{"compound": "reaction TiCpCl* → Ti(Cp)* + Cl* on Si/Ti-terminated C54-TiSi2(131) (axes a < b < c)", "method": "rev-vdW-DF2", "d(Ti–Cl) at the transition state for the bond being cleaved [angstrom]": 2.95, "transition-state imaginary-mode wavenumber with immobile slab atoms, sign dropped [1/cm]": 53, "q_Bader(ads) at the TS [e]": 0.24, "ZPE correction to the forward barrier [eV]": 0.01}